We ran r2SCAN+rVV10 on HgZrI2 (space group R3m) and found that its me* is 0.55 m0.

We ran r2SCAN+rVV10 on Na2LiInBr4 (space group Cmcm) and found that its me* is 1.20 m0.

When Fr2LiCrCl6 (space group P-3m1) is calculated with r2SCAN+U+rVV10, the me* is 7.40 m0.

When Li2AgUCl8 (space group P-1) is calculated with r2SCAN+U, the me* is 17.00 m0.

We ran r2SCAN+U on Ce2Zr2O7 (space group Fd-3m) and found that its me* is 8.30 m0.

When NaScCl4 (space group C2/c) is calculated with r2SCAN+rVV10, the me* is 4.10 m0.

When Mn6TiO12 (space group P-1) is calculated with r2SCAN+U, the me* is 2.10 m0.

When CsLiPb2Cl6 (space group P1) is calculated with r2SCAN+rVV10, the me* is 0.99 m0.

When ErHPo (space group P-6m2) is calculated with r²SCAN, the me* is 0.36 m0.

We ran r2SCAN+U+rVV10 on KMoCl6 (space group C2/c) and found that its me* is 2.20 m0.

We ran r²SCAN on BaCO3 (space group C2/c) and found that its me* is 0.91 m0.

When ZnMnGa4Se8 (space group P-4) is calculated with r2SCAN+rVV10, the me* is 0.27 m0.

When LiPb2InBr6 (space group R3) is calculated with r2SCAN+rVV10, the me* is 0.95 m0.

We ran r²SCAN on YAcO2Se (space group P4mm) and found that its me* is 0.81 m0.

We ran r²SCAN on CsRh(HF2)F4 (space group P-1) and found that its me* is 30.00 m0.

When C16H16FN3O4 (space group P-1) is calculated with r2SCAN+rVV10, the me* is 7.00 m0.